Computed values

Calculations on a Vac_O (q = 0) center in scandium oxyfluoride in #70 (supercell size: 48 atoms, reference: pure elements) with LDA (remark: doubtful: it includes the strain energy of another functional's geometry) yield a formation energy of 7.62 eV.

With SevenNet-l3i5 (machine-learned potential), we obtain for a Vac_Bi (q = 0) center (site 2 of 2) in Sc4AsSbBi2 in #10 (supercell size: 32 atoms, reference: pure elements) a formation energy of 2.06 eV.

With PET-MAD-S 1.6 (machine-learned potential), we obtain for a Pd_Ti (q = 0) center (site 3 of 3) in Pd3Ti5 in #123 (supercell of 32 atoms, under titanium-rich conditions) a formation energy of 1.25 eV.

With LDA, we obtain for a P_Ga (q = 0) center (site 5 of 6) in Ga2PSb in #1 (supercell size: 24 atoms, reference: pure elements) (remark: doubtful: it includes the strain energy of another functional's geometry) a formation energy of 1.81 eV.

Calculations on a Mo_Te (q = 0) center (site 3 of 4) in VMo3Te8 in #44 (supercell size: 24 atoms, reference: pure elements) with r2SCAN+rVV10 (remark: doubtful: it includes the strain energy of another functional's geometry) yield a formation energy of 4.30 eV.

With SevenNet-0 (machine-learned potential), we obtain for a Vac_K (q = 0) center in AuNa3K2O4 in #12 (supercell size: 30 atoms, reference: pure elements) a formation energy of 1.50 eV.

With r2SCAN, we obtain for a Vac_N (q = 0) center (site 1 of 2) in Al5N4As in #8 (supercell size: 30 atoms, reference: pure elements) a formation energy of 4.53 eV.

Calculations on a Vac_C (q = 0) center (site 4 of 4) in GeSi3C3Sn in #5 (supercell size: 32 atoms, reference: pure elements) with PBEsol+D3(BJ) (remark: doubtful: it includes the strain energy of another functional's geometry) yield a formation energy of 2.23 eV.

Calculations on a P_Nb (q = 0) center (site 2 of 5) in Nb5Ta3P8 in #8 (supercell size: 32 atoms, reference: pure elements) with r2SCAN+SOC (remark: doubtful: it includes the strain energy of another functional's geometry) yield a formation energy of 4.75 eV.

With HSE06, we obtain for a Vac_Mg (q = 0) center in MnMg2CaSe4 in #69 (supercell size: 32 atoms, reference: pure elements) (remark: doubtful: it includes the strain energy of another functional's geometry) a formation energy of 4.20 eV.

With PET-OMAD-S+D3(BJ) (machine-learned potential), we obtain for a Hg_S (q = 0) center (site 1 of 4) in ZnHgCdS3 in #1 (supercell size: 24 atoms, reference: pure elements) a formation energy of 2.16 eV.

Calculations on a neutral Si vacancy (site 6 of 11) in Si11C3 in Cm (42-atom cell, C-rich) with SevenNet-l3i5 (machine-learned potential) (remark: doubtful: a label or description may not fit the structure that was computed) yield a formation energy of 0.59 eV.

With PBEsol, we obtain for a neutral Ag vacancy in Mg4Ag3 in R-3 (28-atom cell, Ag-rich) a formation energy of 0.83 eV.

With rVV10, we obtain for a Vac_Se (q = 0) center (site 4 of 4) in TaHf3S4Se4 in #8 (supercell size: 24 atoms, reference: pure elements) a formation energy of 3.50 eV.

Calculations on a H_i (q = 0) center in RuZr2Ge2 in #127 (supercell size: 30 atoms, reference: pure elements) with r2SCAN+rVV10+SOC (remark: doubtful: it includes the strain energy of another functional's geometry) yield a formation energy of -0.78 eV.

Calculations on a neutral Rh-on-Fe antisite in FeRhNi6 in P4/mmm (32-atom cell, from the pure elements) with SevenNet-0 (machine-learned potential) yield a formation energy of 0.52 eV.

Calculations on a Cd_Te (q = 0) center (next to 3 Cd and 3 Pb) in SnCdPb2Te4 in #160 (supercell size: 32 atoms, reference: pure elements) with PET-MAD-S 1.6 (machine-learned potential) yield a formation energy of 1.80 eV.

With PBEsol, we obtain for a neutral Al interstitial in Zn3Al2O6 in R3m (44-atom cell, from the pure elements) (remark: doubtful) a formation energy of 3.93 eV.

Calculations on a Vac_N (q = 0) center (next to 2 Al and 2 Ga) in Al2GaIn2N5 in #119 (supercell size: 50 atoms, reference: pure elements) with MACE-MPA-0 (machine-learned potential) yield a formation energy of 3.90 eV.

With PBEsol, we obtain for a Vac_Ni (q = 0) center (site 2 of 2) in G-phase Al16Ni7Ti6 (supercell size: 29 atoms, reference: pure elements) a formation energy of 2.56 eV.

With LDA, we obtain for a Vac_Ag (q = 0) center (site 2 of 2) in silver mercury iodide in #82 (supercell size: 35 atoms, reference: pure elements) (remark: doubtful: it includes the strain energy of another functional's geometry) a formation energy of 0.85 eV.

Calculations on a Co_Ta (q = 0) center in barium cobalt tantalate in #164 (supercell size: 30 atoms, reference: pure elements) with PBEsol yield a formation energy of 7.78 eV.

Calculations on a neutral Y-on-La antisite (site 2 of 3) in La3YO6 in P-6m2 (30-atom cell, from the pure elements) with BEEF-vdW (remark: doubtful: it includes the strain energy of another functional's geometry) yield a formation energy of -0.16 eV.

With r2SCAN, we obtain for a Ne_i (q = 0) center in In3TiZr3Se8 in #166 (supercell size: 30 atoms, reference: pure elements) a formation energy of 0.03 eV.

With HSE06, we obtain for a Vac_N (q = 0) center (site 4 of 5) in NbZr3HfN5 in #160 (supercell size: 30 atoms, reference: pure elements) (remark: doubtful: it includes the strain energy of another functional's geometry) a formation energy of 3.19 eV.

Calculations on a neutral In vacancy in Sr2LaInTe4 in P2/m (32-atom cell, from the pure elements) with MACE-MPA-0+D3(BJ) (machine-learned potential) yield a formation energy of 0.25 eV.

With HSE06, we obtain for a Vac_Pd (q = 0) center (site 2 of 7) in In5Pd11 in #10 (supercell of 32 atoms, under indium-rich conditions) (remark: doubtful: it includes the strain energy of another functional's geometry) a formation energy of 0.51 eV.

Calculations on a Vac_W (q = 0) center (site 3 of 4) in Mo7W5 in #10 (supercell of 24 atoms, under tungsten-rich conditions) with HSE06 (remark: doubtful: it includes the strain energy of another functional's geometry) yield a formation energy of 3.95 eV.

With HSE06, we obtain for an O_i (q = 0) center in InSc2YN4 in #65 (supercell size: 32 atoms, reference: pure elements) (remark: doubtful: it includes the strain energy of another functional's geometry) a formation energy of 0.10 eV.

With PBEsol, we obtain for a neutral S-on-Te antisite (site 1 of 4) in Pb5SnS2Te4 in Pm (24-atom cell, from the pure elements) a formation energy of -0.22 eV.

Calculations on a neutral Xe interstitial in ZrPtAl in P-62c (36-atom cell, from the pure elements) with PET-OMAD-S (machine-learned potential) yield a formation energy of 10.00 eV.

Calculations on a Ti_Al (q = 0) center (next to 8 Al, 1 Ti and 3 W) in Al6WTi in #12 (supercell size: 24 atoms, reference: pure elements) with r2SCAN yield a formation energy of 0.89 eV.